Within r²SCAN, Ga₂Y₄N (space group #139) is found to have a formation energy from the elements of -0.9 eV per atom.
MgGeO3 (space group R3c) was studied in HSE06, where its formation energy from the elements equals -2.1 eV per atom. Experimentally, MgGeO3 (phase not stated) has a formation enthalpy of -1208.3 kJ/mol (298 K).
Rb₃As₉P₂ (space group #60) was studied in r2SCAN+rVV10, where its formation energy from the elements equals -0.3 eV per atom.
Within r2SCAN+rVV10, AlGaSb₂ (space group #115) is found to have a formation energy from the elements of -0.2 eV per atom.